{"formula": "In2STe2", "sg": "Cm", "case": "neutral In vacancy, 35-atom cell, from the pure elements", "xc": "hybrid DFT (HSE06)", "remark": "doubtful: the cell, or its vacuum, may be too small for this result", "formation energy E_f [eV]": 3.27}
{"formula": "monoclinic YNiAl4 intermetallic", "sg": "P21/m, no. 11", "case": "neutral Y vacancy, 24-atom supercell", "xc": "DFT (PBEsol)", "near-Fermi-level density of states (DOS, window half-width ≈ 0.4 eV) [states/eV per atom]": 0.344}
{"formula": "LiO2", "sg": "P21/c", "xc": "hybrid DFT (HSE06)", "theoretical widest DOS gap near the Fermi level EF [eV]": 2.077, "theoretical highest occupied to lowest unoccupied eigenvalue gap [eV]": 2.077}
{"formula": "MgGaAs", "sg": "C2", "xc": "HSE12s", "theoretical E_gap [eV]": 0.54}